SOGGA gives Sc2InGaN4 (space group Pm, #6) an average volume per atom of 14 Å3/atom.

PBEsol predicts that CdHg2ZnS4 (space group Cm) (-1.5% uniaxial strain along [100]) has an average volume per atom of 23 Å3/atom.